RPBE ΔSCF on r²SCAN+rVV10 geometries gives a surface Ru atom (bonded to 2 H and 9 Ru; level with the adsorbate-free surface's top heavy atom) beside reacted SiH2(NHtBu)2 (turned into C8H23N2Si (with H from the slab, on Ru)) on Ru(0001) surface with a monolayer of hydrogen adsorbed at fcc hollow sites (adsorbate coverage of 0.63 per nm²) (remark: its lab check passed, but had no case like this; other products may be lower) a core-level Ru 3d5/2 binding energy (from the Fermi level, calibrated to one measured line) of 279.68 eV and a core-level Ru 3d5/2 binding-energy shift (relative to the substrate's own line) of -0.32 eV.